Computed values

Crystal & Symmetry & Case & Method & Remark & Substitution energy E$_{sub}$ [eV] \\
\hline
CuInSiTe4 & I-4 & Mn substituting for Cu, 1 in 5 & r2SCAN & doubtful & 0.2 \\
Na2PtTe2 & Cmc21 & I substituting for Te (5-fold site), 1 in 12 & mBEEF & doubtful: it includes the strain energy of another functional's geometry & 0.9 \\